Calculations on a nickel-on-iron substitution (next to 3 Fe and 5 Si) in Fe11Si5 [Pm-3m, #221] (substitution level 1/22) with HSE06 (remark: doubtful: it includes the strain energy of another functional's geometry) yield a substitutional energy of -1.6 eV.